Calculations on Mn substituting for In in rock-salt InN (Fm-3m) (1 in 16) with GGA-PBE yield a lattice constant a of 4.686 Å, a mean distance from the doped site to its 6 nearest neighbours of 2.258 Å and a change in volume per atom of -1.388 %.